Calculations on YbBe8As2P4(0 1 7) surface (Immm, No. 71) with r2SCAN yield a surface energy σ of 0.53 J/m^2.

Calculations on the (11-21) surface of Ca3Mg6Ge2Si3 (P63/m) with r2SCAN (remark: may be polar) yield a surface energy σ of 0.99 J/m^2.

Calculations on alpha-sodium cobalt oxide(10-11) surface (without spin polarization) with r²SCAN+U yield a surface energy σ of 1.67 J/m^2.

Calculations on Au3BS3(10-10) surface (P-3m1, No. 164) with r²SCAN+rVV10 yield a surface energy σ of 0.21 J/m^2.

Calculations on the (010) surface of Ti2GeO6 (Pnnm) with r2SCAN yield a surface energy σ of 1.05 J/m^2.

With r2SCAN, we obtain for Be2Ge3O8(0 0 1) surface (Pmn2_1, No. 31) a surface energy σ of 1.23 J/m^2.

Calculations on Mg8GeSb(1 1 3) surface (Pmmm, No. 47) with r²SCAN+rVV10 yield a surface energy σ of 0.67 J/m^2.

With r2SCAN, we obtain for the (11-20) facet of strontium silver aluminum silicide (SrAgAl4Si2) (R-3m, No. 166) a surface energy σ of 1.02 J/m^2.